Calculated properties

ZrF4 (bulk) (C2/c), etch reaction ZrF4(s) + 2 C2H6(g) → ZrF2(C2H5)2(g) + 2 HF(g)
functional: RPBE//r2SCAN+rVV10
remark: only r2SCAN+rVV10 has a lab check's verdict
overall reaction energy per atom removed: 5.47 eV

AlF3 (bulk) (R-3c), etch reaction AlF3(s) + Hacnac(g) → AlF2(acnac)(g) + HF(g) (acnac = 4-iminopent-2-en-2-olate)
functional: RPBE//r2SCAN+rVV10
remark: only r2SCAN+rVV10 has a lab check's verdict
overall reaction energy per atom removed: 1.02 eV

MgCl2 (bulk) (R-3m), etch reaction MgCl2(s) + CH3OH(g) → MgCl(OCH3)(g) + HCl(g)
functional: RPBE//r2SCAN+rVV10
remark: only r2SCAN+rVV10 has a lab check's verdict
overall reaction energy per atom removed: 2.39 eV

β-ZrF4(100) with one ZrF4 adunit, reaction Zr* + 4 F* + 2 H(Me2amd)(g) → ZrF2(Me2amd)2(g) + 2 HF(g) (Me2amd = N,N'-dimethylacetamidinate) at the added Zr atom (originally bonded to 6 F), 1.54 nm² cell
functional: HSE06-D3(BJ)//r2SCAN+rVV10
remark: r2SCAN+rVV10 missed its lab check on which materials etch
overall reaction energy per atom removed: 2.34 eV

InF3(01-12), reaction In* + 3 F* + HI(g) → In vacancy + InF2I(g) + HF(g) at a top In atom (originally bonded to 6 F), 1.17 nm² cell
functional: rev-vdW-DF2//r2SCAN+rVV10
remark: r2SCAN+rVV10 missed its lab check on which materials etch
overall reaction energy per atom removed: 3.28 eV

chlorinated monoclinic HfO2(-111), with 9.2 Cl per nm², reaction Hf* + 4 Cl* + 4 CH3OH(g) → Hf vacancy + Hf(OCH3)4(g) + 4 HCl(g) at a top Hf atom (originally bonded to 4 O and 3 Cl), 1.31 nm² cell
functional: r2SCAN+rVV10
remark: this method missed its lab check on which materials etch; includes the strain of a crowded layer; may include a rearrangement of the surface
overall reaction energy per atom removed: 2.63 eV

bulk HfF4 (C2/c), etch reaction HfF4(s) + 2 CH3COOH(g) → HfF2(CH3COO)2(g) + 2 HF(g)
functional: r2SCAN+rVV10
overall reaction energy per atom removed: 2.79 eV

fluorinated (111)-oriented slab of bixbyite In2O3 with 3.4 × 10¹⁴ fluorine atoms per cm², reaction In* + 3 F* + Si(CH3)3(OCH3)(g) → In vacancy + InF2(OCH3)(g) + SiF(CH3)3(g) at a top In atom (originally bonded to 3 O and 3 F), 1.78 nm² cell
functional: ωB97M-V//r2SCAN+rVV10
remark: r2SCAN+rVV10 missed its lab check on which materials etch
overall reaction energy per atom removed: 6.47 eV